crystal & symmetry & system & functional & remark & result \\
\hline
ordered Zr$_{0.75}$Ti$_{0.25}$O$_2$(100) slab & Cmmm & slab thickness = 10.1 Å & MACE-MPA-0 (machine-learned potential) & - & E$_{surf}$ 0.76 J m⁻² \\
Ca2MnO4 & Pbam & (010) surface, 4.6 Å film & HSE06 & - & net magnetic moment μ 0.43 μB/atom \\
PuSbTe & P4/nmm & (100) surface, 8.5 Å film & PBEsol & - & net magnetic moment μ 1.68 μB/atom \\
Y$_3$Co$_2$Sn$_3$(010) slab & C2/m & slab thickness = 10.8 Å & r2SCAN & - & WF 4.26 eV \\
Mg3Sc4Al & P4/mmm & (110) surface, 4.9 Å film & r2SCAN & doubtful & average DOS within approximately ±0.2 eV of the Fermi level 1.178 states/eV per atom \\
BaAl$_2$S$_4$ & - & (100)-oriented slab, with a thickness of about 8 Å, orientation given in the ordered crystal's own axes & r2SCAN & - & CBM depth below vacuum 2.59 eV \\
ordered Hf$_{0.5}$Ti$_{0.5}$Zr$_2$Ga$_2$ & P4/m & - & PBEsol & - & bulk modulus K 124 GPa \\
SnSi$_{11}$ & Pm & - & WC & - & calculated largest E$_g$ near the Fermi energy 0.253 eV; calculated energy of the lowest unoccupied state relative to the highest occupied state 0.253 eV \\
Pd$_6$Ga$_8$Al & R$\bar{3}$ & neutral gallium self-interstitial, pure-element reservoirs, 30-atom supercell & vdW-DF-cx & doubtful: it includes the strain energy of another functional's geometry & defect formation enthalpy ΔH$_f$ 0.87 eV \\
AgFeO$_2$ & - & (001)-oriented slab, ≈10-Å-thick layer with the outermost Ag substituted by Na, indices in the ordered crystal's lattice basis & HSE06 & doubtful: the run may have ended in a false, metastable or unconverged electronic or spin state & calculated band-gap energy 2.16 eV \\
AuCu3-type NpPd$_3$ & - & neutral palladium vacancy, 32-atom simulation cell & PBEsol & - & average outward breathing displacement of the defect's nearest neighbours -0.031 Å; max. displacement of host atoms 0.070 Å \\
Ca$_4$ZnAl & P4/mmm & neutral zinc vacancy, pure-element reservoirs, 24-atom supercell & r2SCAN+D3(BJ) & - & defect formation enthalpy ΔH$_f$ 1.11 eV \\